{"formula": "Y2Pt4Ge3Si", "sg": "P-4m2", "case": "neutral Ge vacancy (4-fold site), 30-atom cell", "xc": "DFT-PBEsol", "DOS within ~0.4 eV of E_F [states/eV per atom]": 0.512}
{"formula": "NiAs-type IrSn", "case": "Ca_Sn defect, 2.78% Ca", "xc": "DFT-r2SCAN", "DOS within ~0.4 eV of E_F [states/eV per atom]": 0.388}
{"formula": "orthorhombic La4GeTe3", "sg": "Cmmm, #65", "case": "Se_Te defect (site 2 of 2), 1 in 12", "xc": "SG4", "DOS within ~0.4 eV of E_F [states/eV per atom]": 0.472}
{"formula": "tetragonal Cu3AlS4", "sg": "I-42m, #121", "xc": "DFT-r2SCAN", "DOS within ~0.4 eV of E_F [states/eV per atom]": 0.615}
{"formula": "Nb2B3", "sg": "C2/c", "xc": "DFT (LDA)", "DOS within ~0.4 eV of E_F [states/eV per atom]": 0.289}
{"formula": "Ti3TaC", "sg": "C2/m", "xc": "DFT-HSE06", "DOS within ~0.4 eV of E_F [states/eV per atom]": 0.631}
{"formula": "monoclinic Sc4Mn4SiGe3", "sg": "Pm, #6", "xc": "HISS", "remark": "not the ground state", "DOS within ~0.4 eV of E_F [states/eV per atom]": 0.333, "degree of spin polarisation around E_F [%]": -64.69, "maximum local spin moment [μB]": 4.229}
{"formula": "hexagonal SrPtZn", "sg": "P-6m2, #187", "case": "In_Zn defect, 1 in 8", "xc": "DFT-PBEsol", "DOS within ~0.4 eV of E_F [states/eV per atom]": 0.421}
{"formula": "rhombohedral Zr3Ru4Ga", "sg": "R-3m, #166", "case": "In_Ga defect, 1 in 4", "xc": "rev-vdW-DF2", "DOS within ~0.4 eV of E_F [states/eV per atom]": 0.406}
{"formula": "tetragonal Hf4ZrN4", "sg": "I4/m, #87", "case": "Ti_Hf defect, 1 in 16", "xc": "DFT-r2SCAN", "DOS within ~0.4 eV of E_F [states/eV per atom]": 0.375}
{"formula": "monoclinic HfNb2Mo8", "sg": "C2/m, #12", "xc": "r2SCAN+SOC", "DOS within ~0.4 eV of E_F [states/eV per atom]": 0.569}
{"formula": "Rh4Pt", "sg": "I4/m", "xc": "DFT-HSE06", "DOS within ~0.4 eV of E_F [states/eV per atom]": 1.006}